With r2SCAN, we obtain for the (112̄0) surface plane of rhombohedral Cd₄SSeTe₂ in R3m, no. 160 (11.0 Å film) an ionisation energy of 5.7 eV. Calculations on a sheet of SnS2 with PBEsol yield an ionisation energy of 6.8 eV. With r2SCAN, we obtain for the (100) surface plane of orthorhombic CSi₂ in Imm2, no. 44 (9.7 Å film) an ionisation energy of 5.6 eV. Calculations on the (010) surface plane of orthorhombic In₃PAsSb in Imm2, no. 44 (4.4 Å film) with PW91 yield an ionisation energy of 4.8 eV. Calculations on the (112̄0) surface plane of rhombohedral Hg₂Zn₃S₅ in R3m, no. 160 (3.9 Å film) with r2SCAN yield an ionisation energy of 6.1 eV. Calculations on the (101̄0) surface plane of trigonal In₃AlGa₂P₃As₃ in P31m, no. 157 (18.5 Å film) with PBEsol yield an ionisation energy of 4.8 eV. With HSE06, we obtain for the (110) surface plane of zinc-blende AlSb (11.0 Å film) an ionisation energy of 5.3 eV. When the (110) surface of AlSb (F-43m) is measured, the ionisation energy is 5.15 eV (single crystal, (110) face, photoelectric threshold). Calculations on a free-standing 2D crystal of orthorhombic GeTe in Ibam, no. 72 (2 layers) with LDA yield an ionisation energy of 4.9 eV. With PBEsol, we obtain for the (112̄0) surface plane of rhombohedral CdZnSe₂ in R3m, no. 160 (6.2 Å film) an ionisation energy of 5.7 eV. With PBEsol, we obtain for the (100) surface of stishovite (SiO2) in P42/mnm (6.3 Å film) an ionisation energy of 8.7 eV. In the lab, SiO2 (amorphous) shows an ionisation energy of 9.4 eV. Calculations on the (112̄0) surface plane of rhombohedral InGa₂Al₂Sb₅ in R3m, no. 160 (6.7 Å film) with PBE+D3 yield an ionisation energy of 4.6 eV. Calculations on the (010) surface plane of monoclinic BiNbO₄ in P2/c, no. 13 (5.7 Å film) with HSE06@PBE yield an ionisation energy of 8.1 eV.